Simulation summary

According to r2SCAN+rVV10, the reaction SiH2(g) → SiH2* (addition to dangling bonds; one Si atom bonds to the bare site) at a bare Si atom at a step's edge on otherwise hydrogen-terminated 4H-SiC(000-1) surface with steps one bilayer high (a neighbouring Si bears H, 2.62 nm² cell) (remark: not checked against measurements; a structure isn't fully relaxed) has a reaction energy from separated reactants to product of -2.74 eV.

At the ωB97M-V//r2SCAN+rVV10 with a CCSD(T) cluster correction level, the reaction O-SiMe2(NMe2)* + OH → O-SiMe2(NMeCH2)* + H2O (hydrogen abstraction by a radical; following O-H* + SiMe2(NMe2)2 → O-SiMe2(NMe2)* + HNMe2; the grafted Si is bonded to one O of the surface) on α-cristobalite SiO2(101) with 4.9 single silanols per nm² (1.63 nm² cell) (remark: not checked against measurements) shows an energy of the separated products relative to the separated reactants of -1.02 eV, a reaction energy ΔE, separated reactants → adsorbed products (before desorption) of -1.23 eV and a desorption energy of the gas-phase product of 0.21 eV.

At the r2SCAN+rVV10 level, the reaction N-H* + RuO4 → N* and (RuO4·H)* on NH-terminated TiN(111) (a full NH monolayer on the sites of the next N layer) (0.93 nm² cell) (remark: not checked against measurements) shows a ΔE_rxn (separated reactants → adsorbed products) of -2.83 eV.

According to RPBE//rev-vdW-DF2, the surface step Mo(CO)6* + O* → Mo(CO)5* + CO2* on the (111) face of molybdenum (remark: this method puts whole depositions too far uphill) has a ΔEr (each adsorbed species calculated separately) of -0.43 eV.

At the r2SCAN+rVV10//rev-vdW-DF2 level, the reaction CH3CH(C)CH3* → CH3C(C)CH3* + H* on Al/Ni-terminated NiAl(110) (remark: not checked against measurements) shows a ΔEr (each adsorbed species calculated separately) of 0.04 eV.

According to ωB97M-V//r2SCAN+rVV10, the reaction Mo(cht)(CO)3 → Mo(cht)(CO)2* + CO (Mo(cht)(CO)3 = tricarbonyl(cycloheptatriene)molybdenum) at a full inhibitor layer of acetylacetone (enol) (bound by Hacac + NH2* → C5H7O2* + NH3; 3.4 per nm²), less one molecule per cell, on amorphous Si3N4 film surface with NH2 and NH site densities of 4.3 and 4.3 nm⁻², respectively (1.16 nm² cell) (remark: not checked against measurements; its edge-sharing tetrahedra may be unusually reactive; one patch of a glass that a learned potential made; the separated products may be too high; the slab has a lower form) has a reaction energy between isolated reactants and isolated products of 1.42 eV.

At the rev-vdW-DF2 on r2SCAN+rVV10 geometries level, the reaction Si-CH3 + H2 → Si-H + CH4 of one molecule with one Si-CH3 bond in low-k organosilicate glass (SiCOH) with a 1:3 CH3:Si ratio (Si30C10O55H30 supercell) (at one 1.83 Å bond picked for a low product, with the attacked Si bonded to 3 O and 1 C, and the leaving C to 3 H and 1 Si at angles of 110°, 111° and 112° to the bond) (remark: the same calculation in r2SCAN+rVV10 missed its lab check on reaction energies; the glass is a bond-switching model) shows a ΔEr (free gas + empty glass → reacted glass + free gaseous byproduct, < 0 if favorable) of -0.16 eV.

According to r2SCAN+rVV10//rev-vdW-DF2, loss of one F atom from adsorbed SiHF to the surface, forming SiH* and F*, on Si-terminated TiSi2 (C54) (111) (remark: not checked against measurements) has a ΔEr (each adsorbed species calculated separately) of 0.40 eV.

At the r2SCAN+rVV10//rev-vdW-DF2 level, H2(ads) → 2 H(ads) on Rh(111) with 6.0 preadsorbed I atoms per nm² (1.01 nm² cell) (remark: not checked against measurements; the slab's lower magnetic state isn't used) shows a ΔEr (each adsorbed species calculated separately) of -0.37 eV.

According to optB88-vdW//rev-vdW-DF2, the reaction cyclo[CH(SiH2)CHCHCHCH]* → cyclo[CH(SiH)CHCHCHCH]* + H* on Ni/Si-terminated NiSi(010) (axes b < a < c) (remark: not checked against measurements) has a ΔEr (each adsorbed species calculated separately) of -0.22 eV.

At the optB88-vdW//rev-vdW-DF2 level, the dissociation of adsorbed CH2NCH2 into adsorbed CH2NCH and H on the Al/Co-terminated CoAl(110) surface (remark: not checked against measurements) shows a ΔEr (each adsorbed species calculated separately) of -0.12 eV.

At the rev-vdW-DF2 level, SiHBr2* → SiHBr* + Br* on the Si-terminated Mo3Si(110) surface (remark: not checked against measurements) shows a ΔEr (each adsorbed species calculated separately) of -0.09 eV.

According to RPBE//rev-vdW-DF2, the dissociation of adsorbed C2H6 into adsorbed C2H5 and H on the Al/Ir-terminated IrAl(110) surface (remark: not checked against measurements) has a ΔEr (each adsorbed species calculated separately) of 0.25 eV.

According to optB88-vdW//rev-vdW-DF2, the surface step Ir(C2H5)(CO)3* + H* → Ir(CO)3* + C2H6* on the (111) face of iridium (remark: this method puts whole depositions too far uphill; a ligand is bound by another atom than usual) has a ΔEr (each adsorbed species calculated separately) of -0.03 eV.

At the RPBE//r2SCAN+rVV10 level, the etch step F2(g) → F (on a further Si) + F (on the site's own Si), with the surface's Ge-Si (the named bond) parted (the first reaction of F2 near the Si-Ge back bond of (*Ge)2(*GeH)SiH) on Si0.5Ge0.5(100)-(2×1), with one H on each dimer atom (at a site with one Ge that starts bonded to Si at 2.39, Si at 2.40, Si at 2.44 and Ge at 2.45 Å, 1.22 nm² cell) (remark: not checked against measurements; one random arrangement of the alloy) shows a product energy relative to the separated reactants of -5.16 eV.

According to HSE06-D3(BJ)//r2SCAN+rVV10, the ligand transfer F* + Hhfac → hfac* + HF, which hands hfac to a top In atom (originally bonded to 6 F) on InF3(01-12) (1.17 nm² cell) (remark: not checked against measurements; the product has a lower form) has a ΔE (separated reactants → separated products) of 0.54 eV and a desorption energy of the volatile product of 1.06 eV.

According to r2SCAN+rVV10, the reaction O-H* + MoO2Cl2 → O-MoO2Cl* + HCl at a full inhibitor layer of 3-hexyne (bound by hexyne + H* → C6H11*; 2.7 per nm²), less one molecule per cell, on amorphous TiO2 surface with an OH density of 4.1 nm⁻² (1.46 nm² cell) (remark: not checked against measurements; one patch of a glass that a learned potential made; the separated products may be too high) has a reaction energy between isolated reactants and isolated products of -0.45 eV.

At the rev-vdW-DF2 level, the reaction MoOBr* → MoBr* + O* on Si-terminated tetragonal MoSi2(112) (remark: this method puts whole depositions too far uphill) shows a ΔEr (each adsorbed species calculated separately) of -0.05 eV.

According to r2SCAN+rVV10//rev-vdW-DF2, the surface step CH3CH2OH* + I* → CH3CH2O* + HI* on the (111) face of copper (remark: not checked against measurements) has a ΔEr (each adsorbed species calculated separately) of 1.58 eV.

At the optB88-vdW//rev-vdW-DF2 level, the loss of I from Al(CH3CH(CH3)O)I* forming Al(CH3CH(CH3)O)* and I* over Al3Ti(110) (Al-terminated) (remark: this method puts whole depositions too far uphill) shows a ΔEr (each adsorbed species calculated separately) of 0.80 eV.

According to RPBE//rev-vdW-DF2, the reaction Ta((CH3)3CN)(N(CH3)2)(NH3)* → Ta((CH3)3CN)(HN(CH3)2)(NH2)* on N-terminated ε-TaN(10-11) (remark: this method puts whole depositions too far uphill) has a ΔEr (each adsorbed species calculated separately) of -0.25 eV.

At the optB88-vdW//rev-vdW-DF2 level, the reaction CN* → C* + N* on Al-terminated θ-CuAl2(001) (remark: not checked against measurements; the surface itself rearranges) shows a ΔEr (each adsorbed species calculated separately) of -0.94 eV.

According to rev-vdW-DF2//r2SCAN+rVV10, the reaction O-H* + HfCp(NMe2)3 → O-Hf(NMe2)3* + CpH (HfCp(NMe2)3 = (cyclopentadienyl)tris(dimethylamido)hafnium) on monoclinic ZrO2(-111), hydroxylated (4.5 bridging OH per nm²) (1.33 nm² cell) (remark: not checked against measurements; other bonds change too) has a ΔE_rxn (separated reactants → adsorbed products) of -2.50 eV, a reaction energy between isolated reactants and isolated products of -2.00 eV and an E_des of the gaseous product of 0.50 eV.

According to optB88-vdW//rev-vdW-DF2, the reaction HCOOH* → COOH* + H* on Ru(10-11) (remark: not checked against measurements) has a ΔEr (each adsorbed species calculated separately) of -0.70 eV.